Simulation summary

tetragonal PbTiO3(100)/cubic CaS(100) heterojunction by r2SCAN+rVV10 with HSE06 band edges → valence offset (film less substrate) -1.06 eV, conduction offset (film less substrate) -1.59 eV